BeSnP2 (I-42d), temperature: 300, grain: 1000; DFT-r2SCAN; r2SCAN BTE lattice thermal conductivity along c at room temperature: 32.98 W m⁻¹ K⁻¹
GeSiO4 (C222_1), temperature: 300, grain: 20; DFT-r2SCAN; r2SCAN BTE lattice thermal conductivity along c at room temperature: 7.12 W m⁻¹ K⁻¹
MgAl2GeN4 (Pmn21), temperature: 300; DFT-r2SCAN; r2SCAN BTE lattice thermal conductivity along c at room temperature: 91.12 W m⁻¹ K⁻¹
MgCdZn2Te4 (I-4), temperature: 300; r2SCAN+rVV10; r2SCAN BTE lattice thermal conductivity along c at room temperature: 6.46 W m⁻¹ K⁻¹